First-principles data

* Ag2InGaS4(121) slab (I-4, no. 82): r2SCAN+rVV10 surface energy 0.69 J/m²
* Sc3P2S(105) slab (Immm, no. 71): r2SCAN surface energy 0.99 J/m²